{"formula": "scandium monosulfide (100)/scandium monoselenide (100) interface", "xc": "r2SCAN+rVV10", "interfacial work of separation [J/m²]": 0.553, "d_min (film–substrate) [Å]": 2.85, "interfacial contact potential [eV]": -0.210}
{"formula": "TiSi on InAlP2(110)", "xc": "r2SCAN with HSE06 band edges", "remark": "this method failed a lab check: a barrier's change between two contacts on one III–V crystal; this method failed a lab check: a barrier's change between two nitrides or other such compounds on Si or Ge", "n-type SBH [eV]": 1.02, "p-type SBH [eV]": 1.21}
{"formula": "SrAu2O4(100)/aluminum nitride (10-10) interface", "xc": "r2SCAN+rVV10", "interfacial work of separation [J/m²]": 2.83, "d_min (film–substrate) [Å]": 1.51, "interface dipole (ID) [eV]": 1.03}
{"formula": "platinum manganese (101)/barium metasilicate (001) interface", "xc": "r2SCAN+rVV10", "remark": "this method failed a lab check: work of separation", "interfacial work of separation [J/m²]": 1.06}
{"formula": "Hf3Ge2(100) on top of germanium monosulfide (100), lattice match 3", "xc": "r2SCAN+rVV10 with HSE06 band edges", "remark": "this method failed a lab check: a barrier's change between two metals on one substrate", "n-type SBH [eV]": 0.643, "p-type SBH [eV]": 1.05}
{"formula": "HfIr3(100) on top of orthorhombic barium titanate (100)", "xc": "r2SCAN+rVV10 with HSE06 band edges", "remark": "this method failed a lab check: a barrier's change between two metals on one substrate", "n-type SBH [eV]": 0.417, "p-type SBH [eV]": 3.10}
{"formula": "Mo4FeB3", "sg": "I4/mcm", "case": "(112) surface", "xc": "r²SCAN", "surface formation energy [J/m²]": 3.25}
{"formula": "silver(111) on top of PbTi3O7(001)", "xc": "r2SCAN+rVV10 with HSE06 band edges", "remark": "this method failed a lab check: a barrier's change between two metals on one substrate", "n-type SBH [eV]": 0.794, "p-type SBH [eV]": 2.49}
{"formula": "silver oxide (110)/tin dioxide (100) interface", "xc": "r2SCAN+rVV10", "interfacial work of separation [J/m²]": 1.33, "d_min (film–substrate) [Å]": 2.09, "interface dipole (ID) [eV]": -2.49}
{"formula": "Im-3m Nb(110) on P4mm BaTiO3(110)", "xc": "r2SCAN+rVV10", "remark": "this method failed a lab check: work of separation", "interfacial work of separation [J/m²]": 2.12}
{"formula": "Zr6ZnTl", "sg": "Pm-3", "xc": "r²SCAN", "relative mass increase Δm/m0 for the first Mg uptake step [%]": 5.9}
{"formula": "NaTlO2(10-14)/rhombohedral barium titanate (11-20) interface, lattice match 2", "xc": "r2SCAN+rVV10", "interfacial work of separation [J/m²]": 0.851, "d_min (film–substrate) [Å]": 1.89, "interface dipole (ID) [eV]": -1.45}
{"formula": "cobalt monosilicide (111)/potassium selenide (111) interface", "xc": "r2SCAN+rVV10", "d_min (film–substrate) [Å]": 2.34, "interface dipole (ID) [eV]": 2.92}
{"formula": "I4/mcm Ir3Si(110) on C2/c Bi2Se3O10(100)", "xc": "r2SCAN+rVV10", "remark": "this method failed a lab check: work of separation", "interfacial work of separation [J/m²]": 1.47}
{"formula": "hexagonal carbon(0001)/copper dialuminide (110) interface", "xc": "r2SCAN+rVV10", "interfacial work of separation [J/m²]": 0.400, "d_min (film–substrate) [Å]": 3.10, "interfacial contact potential [eV]": -0.315}
{"formula": "tin dioxide (110)/YNiSb(110) interface", "xc": "r2SCAN+rVV10", "interfacial work of separation [J/m²]": 1.78, "d_min (film–substrate) [Å]": 2.15, "interface dipole (ID) [eV]": 2.12}
{"formula": "1L-Bi2Te2Se/1L-magnesium thioaluminate", "xc": "HSE06 with r2SCAN's spin-orbit shift", "calculated energy gap of MgAl2S4 [eV]": 3.02}
{"formula": "zinc tin arsenide (110)/argon(100) heterojunction, lattice match 3", "xc": "r2SCAN+rVV10 with HSE06 band edges", "Ev(ZnSnAs2) - Ev(Ar) [eV]": 5.90, "Ec(ZnSnAs2) - Ec(Ar) [eV]": -3.87}
{"formula": "1L-PtTeS/1L-Mo0.25W0.75Te2", "xc": "r2SCAN+rVV10 with HSE06 band edges", "remark": "unreliable, as it has next to no gap", "Ec(PtTeS) - Ec(Mo0.25W0.75Te2) [eV]": -1.13}
{"formula": "junction between In0.8125Al0.1875As and Al0.75Ga0.25Sb (substrate: InAs(001))", "xc": "HSE06 + spin-orbit coupling", "Ec(Al0.75Ga0.25Sb) - Ec(In0.8125Al0.1875As) [eV]": 1.12, "Ev(In0.8125Al0.1875As) - Ev(Al0.75Ga0.25Sb) [eV]": -0.394, "calculated energy gap of In0.8125Al0.1875As [eV]": 0.589, "calculated energy gap of Al0.75Ga0.25Sb [eV]": 1.31}
{"formula": "PtIn2(111)/indium monoselenide (0001) [P63/mmc] interface", "xc": "r2SCAN+rVV10", "remark": "this method failed a lab check: work of separation", "interfacial work of separation [J/m²]": 0.403}
{"formula": "tungsten diphosphide (010) on top of gallium antimonide (100)", "xc": "r2SCAN+rVV10 with HSE06 band edges", "remark": "this method failed a lab check: a barrier's change between two metals on one substrate", "n-type SBH [eV]": 0.609, "p-type SBH [eV]": 0.00496}
{"formula": "sodium(111) on top of zirconium diselenide (0001)", "xc": "r2SCAN+rVV10 with HSE06 band edges", "remark": "this method failed a lab check: a barrier's change between two metals on one substrate", "n-type SBH [eV]": 0.129, "p-type SBH [eV]": 0.717}
{"formula": "silicon disulfide (010)/zinc telluride (110) interface", "xc": "r2SCAN+rVV10", "interfacial work of separation [J/m²]": 0.133, "d_min (film–substrate) [Å]": 3.63, "interface dipole (ID) [eV]": -0.0618}